Y3Pd2Ga3Ge (space group P-62m), (10-10) surface, 6.4 Å film by r2SCAN -> work function 3.2 eV
monoclinic Ir₂Cu₃Al₅ (space group C2/m), neutral missing aluminum atom (VAl) (next to 5 Al, 4 Cu and 2 Ir), 30-atom cell, from the pure elements by SevenNet-0 (machine-learned potential) -> defect formation energy 1.7 eV